| crystal | system | theory | minimum N-Cu distance between adsorbate N and surface Cu [Å] |
|---|---|---|---|
| tBuNHNH2 adsorbed on bare Cu(111) | molecular adsorption, coverage 1.14 nm⁻² | vdW-DF2 | 2.26 |